neodymium ruthenium silicide (NdRu2Si2) in I4/mmm by r2SCAN → distance between the nearest ruthenium and silicon atoms 2.37 angstrom, distance between the nearest neodymium and ruthenium atoms 3.23 angstrom
BiMnO4 in Cmmm by r2SCAN+U → distance between the nearest manganese and oxygen atoms 1.91 angstrom, distance between the nearest bismuth and oxygen atoms 2.11 angstrom
Sc11Mg9Rh4 intermetallic in Cmmm by r2SCAN → distance between the nearest scandium and rhodium atoms 2.65 angstrom, distance between the nearest magnesium and rhodium atoms 2.87 angstrom, distance between the nearest scandium and magnesium atoms 3.01 angstrom
lithium cadmium indium chloride (LiCdInCl6) in P-31c by r2SCAN → distance between the nearest indium and chlorine atoms 2.53 angstrom, distance between the nearest lithium and chlorine atoms 2.54 angstrom, distance between the nearest cadmium and chlorine atoms 2.66 angstrom